Computed values

an α-In2Se3-type monolayer of In2S3, at -1% biaxial strain, uniform polarization reversal at fixed lattice, starting with the fourfold metal below and sixfold above, s is the path length over all atoms by r²SCAN+rVV10 (remark: not checked against measurements) → V(top vacuum) − V(bottom vacuum) at s = 0.38 Å -1.62 V, V(top vacuum) − V(bottom vacuum) at s = 0.68 Å -1.53 V, V(top vacuum) − V(bottom vacuum) at s = 0.99 Å -1.37 V, V(top vacuum) − V(bottom vacuum) at s = 1.4 Å -1.08 V, V(top vacuum) − V(bottom vacuum) at s = 1.95 Å -0.53 V, V(top vacuum) − V(bottom vacuum) at s = 2.39 Å -0.02 V